formula  system  method  remark  result
amorphous oxide with a metal composition of In:Ga:Zn = 1:3:6  O atom (bonded to 1 In, 1 Ga and 1 Zn; 3.78 Å from the defect) at an O vacancy holding two H (charge 0; as two H on metals; the missing O was bonded to 3 In and 1 Zn; nearest metals Zn at 2.3 Å, In at 2.3 Å, In at 2.4 Å, In at 2.5 Å and In at 3.0 Å)  LAK on r2SCAN geometries  such values missed their lab check; a learned potential made the glass  C_Q(¹⁷O) 4.41 MHz
amorphous GaZnO_x (Ga/Zn = 1/5)  O atom (bonded to 4 Zn; 3.72 Å from the defect) at interstitial H (charge +1; as a hydroxyl; nearest metals Zn at 2.4 Å, Ga at 2.5 Å, Zn at 2.6 Å, Zn at 2.6 Å and Zn at 2.8 Å)  LAK on r2SCAN geometries  such values missed their lab check; a learned potential made the glass; includes a lasting rearrangement of the glass; the sign means little, as η is near 1  C_Q(¹⁷O) -2.96 MHz
amorphous oxide with a metal composition of In:Ga:Zn = 10:1:1  O atom (bonded to 3 In and 1 Zn; 2.87 Å from the defect) at an O vacancy (charge +2; the missing O was bonded to 2 In and 1 Ga; nearest metals Ga at 2.1 Å, In at 2.4 Å, In at 2.4 Å, Zn at 2.9 Å and In at 3.5 Å)  LAK on r2SCAN geometries  such values missed their lab check; a learned potential made the glass  C_Q(¹⁷O) 1.25 MHz
amorphous InGaO_x (In/Ga = 1/5)  O atom (neighbours Ga at 1.88 Å (which has 4 O), Ga at 1.88 Å (4 O), Ga at 1.94 Å (4 O); 2.22 Å from the defect) at an O vacancy (charge +2; the missing O was bonded to 2 In and 2 Ga; nearest metals Ga at 1.7 Å, Ga at 2.2 Å, In at 2.5 Å, In at 2.9 Å and Ga at 3.1 Å)  r²SCAN  such values missed their lab check; a learned potential made the glass; includes a lasting rearrangement of the glass  C_Q(¹⁷O) 5.65 MHz; quadrupolar asymmetry 0.49
amorphous GaZnO_x (Ga/Zn = 1/1)  O atom (bonded to 2 Ga and 2 Zn; 3.73 Å from the defect) at interstitial H (charge +1; as a hydroxyl; nearest metals Ga at 2.4 Å, Zn at 2.6 Å, Ga at 3.2 Å, Zn at 3.4 Å and Zn at 3.6 Å)  r²SCAN  such values missed their lab check; a learned potential made the glass; includes a lasting rearrangement of the glass  C_Q(¹⁷O) 3.13 MHz; quadrupolar asymmetry 0.20
amorphous In-Ga-Zn oxide (In:Ga:Zn = 2:1:3)  O atom (bonded to 1 In, 1 Ga and 2 Zn; 3.22 Å from the defect) at an O vacancy holding one H (charge -1; as H on metal; the missing O was bonded to 2 In, 1 Ga and 1 Zn; nearest metals In at 2.0 Å, In at 2.2 Å, Zn at 2.5 Å, Ga at 3.0 Å and Zn at 3.1 Å)  HSE06 on r2SCAN geometries  such values missed their lab check; a learned potential made the glass; metals trap two of the electrons, and in HSE06 such forms are almost never as stable as charge +1  C_Q(¹⁷O) -3.34 MHz
amorphous InGaZnO4  O atom (bonded to 1 In and 2 Ga; 3.58 Å from the defect) at an O vacancy holding one H (charge -1; as H on metal; the missing O was bonded to 1 In and 2 Ga; nearest metals Ga at 1.7 Å, Ga at 1.8 Å, In at 2.4 Å, Zn at 2.8 Å and Zn at 3.2 Å)  LAK on r2SCAN geometries  such values missed their lab check; a learned potential made the glass; metals trap two of the electrons, and in HSE06 such forms are almost never as stable as charge +1  C_Q(¹⁷O) 5.64 MHz
amorphous In-Zn oxide (In:Zn = 5:1)  O atom (bonded to 3 In; to 4 In without the defect; 1.87 Å from the defect) at interstitial H (charge +1; as a hydroxyl; nearest metals In at 2.6 Å, In at 2.7 Å, In at 2.7 Å, In at 2.8 Å and In at 2.8 Å)  HSE06 on r2SCAN geometries  such values missed their lab check; a learned potential made the glass  C_Q(¹⁷O) 4.36 MHz
amorphous GaZnO_x (Ga/Zn = 5/1)  O atom (bonded to 2 Ga and 1 Zn; 3.28 Å from the defect) at interstitial H (charge -1; as a hydroxyl; nearest metals Ga at 2.5 Å, Zn at 2.6 Å, Ga at 2.7 Å, Zn at 2.8 Å and Ga at 3.0 Å)  r²SCAN  such values missed their lab check; a learned potential made the glass; metals trap two of the electrons  C_Q(¹⁷O) 5.77 MHz; quadrupolar asymmetry 0.42
amorphous In-Zn oxide (In:Zn = 1:3)  O atom (bonded to 4 Zn; 3.68 Å from the defect) at interstitial H (charge -1; as a hydroxyl; nearest metals Zn at 2.4 Å, Zn at 2.9 Å, In at 2.9 Å, Zn at 2.9 Å and In at 3.0 Å)  HSE06 on r2SCAN geometries  such values missed their lab check; a learned potential made the glass; it may ionize in a larger cell; metals trap two of the electrons, and in HSE06 such forms are almost never as stable as charge +1; includes a lasting rearrangement of the glass  C_Q(¹⁷O) 2.80 MHz
amorphous In-Ga oxide (In:Ga = 1:2)  O atom (bonded to 3 Ga; 3.39 Å from the defect) at interstitial H (charge +1; as a hydroxyl; nearest metals Ga at 2.4 Å, Ga at 2.5 Å, In at 3.0 Å, Ga at 3.2 Å and Ga at 3.3 Å)  LAK on r2SCAN geometries  such values missed their lab check; a learned potential made the glass; includes a lasting rearrangement of the glass  C_Q(¹⁷O) 4.25 MHz
amorphous InZnO_x (In/Zn = 2/1)  O atom (bonded to 3 In and 1 Zn; to 4 In without the defect; 3.03 Å from the defect) at an O vacancy (charge +2; the missing O was bonded to 4 In; nearest metals In at 2.4 Å, In at 2.4 Å, In at 2.7 Å, In at 2.9 Å and Zn at 3.6 Å)  LAK on r2SCAN geometries  such values missed their lab check; a learned potential made the glass  C_Q(¹⁷O) -2.44 MHz
amorphous InGaO_x (In/Ga = 2/1)  O atom (bonded to 3 In; 3.63 Å from the defect) at interstitial H (charge -1; as a hydroxyl; nearest metals In at 2.5 Å, Ga at 2.6 Å, In at 2.6 Å, In at 2.7 Å and In at 3.3 Å)  LAK on r2SCAN geometries  such values missed their lab check; a learned potential made the glass; metals trap two of the electrons, and in HSE06 such forms are almost never as stable as charge +1  C_Q(¹⁷O) 5.11 MHz
amorphous oxide with a metal composition of In:Ga:Zn = 1:4:1  O atom (bonded to 2 In and 1 Ga; to 1 In and 2 Ga without the defect; 1.51 Å from the defect) at an O vacancy (charge +2; the missing O was bonded to 1 In and 2 Ga; nearest metals Ga at 2.1 Å, In at 2.1 Å, Ga at 2.6 Å, Ga at 3.0 Å and In at 3.5 Å)  LAK on r2SCAN geometries  such values missed their lab check; a learned potential made the glass  C_Q(¹⁷O) 4.54 MHz
amorphous oxide with a metal composition of In:Ga:Zn = 2:3:1  O atom (bonded to 3 In and 1 Zn at 1.94 to 2.26 Å), defect-free, quenched sample 3  r2SCAN with semicore states  such values missed their lab check; a learned potential made the glass  C_Q(¹⁷O) -0.91 MHz
amorphous oxide with a metal composition of In:Ga:Zn = 2:1:1  O atom (bonded to 1 In and 3 Zn at 1.89 to 2.25 Å), defect-free, quenched sample 8  LAK on r2SCAN geometries  such values missed their lab check; a learned potential made the glass  C_Q(¹⁷O) 1.33 MHz
amorphous oxide with a metal composition of In:Ga:Zn = 3:2:1  O atom (neighbours Ga at 1.88 Å (which has 4 O), Zn at 2.07 Å (4 O), In at 2.10 Å (4 O), Zn at 2.49 Å (5 O); 2.48 Å from the defect) at an O vacancy (charge +2; the missing O was bonded to 1 In, 1 Ga and 2 Zn; nearest metals In at 2.2 Å, Zn at 2.3 Å, Ga at 2.5 Å, Zn at 2.6 Å and In at 3.6 Å)  HSE06 on r2SCAN geometries  such values missed their lab check; a learned potential made the glass; includes a lasting rearrangement of the glass  C_Q(¹⁷O) -4.81 MHz; quadrupolar asymmetry 0.78
amorphous InGaO_x (In/Ga = 1/1)  O atom (bonded to 3 In; 2.89 Å from the defect) at an O vacancy (charge +2; the missing O was bonded to 3 In and 1 Ga; nearest metals In at 2.4 Å, In at 2.5 Å, Ga at 2.7 Å, In at 2.7 Å and Ga at 3.2 Å)  HSE06 on r2SCAN geometries  such values missed their lab check; a learned potential made the glass; the structure isn't a minimum in HSE06  C_Q(¹⁷O) 5.49 MHz
amorphous In-Ga-Zn oxide (In:Ga:Zn = 4:1:1)  O atom (bonded to 3 In at 2.03 to 2.11 Å), defect-free, quenched sample 7  r2SCAN with semicore states  such values missed their lab check; a learned potential made the glass  C_Q(¹⁷O) 4.69 MHz
amorphous InZnO_x (In/Zn = 1/5)  O atom (bonded to 4 Zn; 3.06 Å from the defect) at an O vacancy holding one H (charge -1; as H on metal; the missing O was bonded to 2 In and 2 Zn; nearest metals Zn at 1.8 Å, In at 2.3 Å, In at 2.4 Å, Zn at 2.7 Å and Zn at 3.6 Å)  HSE06 on r2SCAN geometries  such values missed their lab check; a learned potential made the glass; it may ionize in a larger cell; metals trap two of the electrons, and in HSE06 such forms are almost never as stable as charge +1  C_Q(¹⁷O) -2.35 MHz
amorphous oxide with a metal composition of In:Ga:Zn = 3:1:1  O atom (bonded to 4 In; 3.37 Å from the defect) at interstitial H (charge -1; as a hydroxyl; nearest metals In at 2.7 Å, In at 2.7 Å, In at 2.7 Å, In at 2.8 Å and Ga at 3.1 Å)  r²SCAN  such values missed their lab check; a learned potential made the glass; metals trap two of the electrons, and in HSE06 such forms are almost never as stable as charge +1; includes a lasting rearrangement of the glass  C_Q(¹⁷O) -3.12 MHz; quadrupolar asymmetry 0.30
amorphous GaZnO_x (Ga/Zn = 1/2)  O atom (bonded to 1 Ga and 2 Zn; 2.80 Å from the defect) at interstitial H (charge -1; as a hydroxyl; nearest metals Zn at 2.3 Å, Zn at 2.4 Å, Zn at 2.6 Å, Zn at 2.7 Å and Ga at 3.0 Å)  r²SCAN  such values missed their lab check; a learned potential made the glass; metals trap two of the electrons, and in HSE06 such forms are almost never as stable as charge +1; includes a lasting rearrangement of the glass  C_Q(¹⁷O) 5.70 MHz; quadrupolar asymmetry 0.50
Ga₂O₃ in the amorphous phase  O atom (bonded to 3 Ga; 3.44 Å from the defect) at an O vacancy holding one H (charge -1; as H on metal; the missing O was bonded to 3 Ga; nearest metals Ga at 1.7 Å, Ga at 1.9 Å, Ga at 2.1 Å, Ga at 3.1 Å and Ga at 3.3 Å)  LAK on r2SCAN geometries  such values missed their lab check; a learned potential made the glass; metals trap two of the electrons; includes a lasting rearrangement of the glass  C_Q(¹⁷O) 5.29 MHz
amorphous InZnO_x (In/Zn = 1/1)  O atom (bonded to 3 In; 3.60 Å from the defect) at interstitial H (charge -1; as H on metal; nearest metals In at 1.8 Å, Zn at 2.6 Å, In at 3.1 Å, Zn at 3.1 Å and Zn at 3.1 Å)  LAK on r2SCAN geometries  such values missed their lab check; a learned potential made the glass; usually not the lowest form at this charge  C_Q(¹⁷O) 5.89 MHz